Calculations on trigonal AlRaO₆I (P312) with DFT-LDA yield a static dielectric constant of 9.0.
With DFT (PBEsol), we obtain for triclinic ScInCu₂Se₃S (P1) (remark: doubtful) a static dielectric constant of 13.1.
With r2SCAN meta-GGA, we obtain for 6H-zinc sulfide a static dielectric constant of 8.5. In the lab, ZnS (β, F-43m) shows a static permittivity of 8.6 (300 K).
With r2SCAN meta-GGA, we obtain for LaLuSi2O7 (C2) a static dielectric constant of 10.6.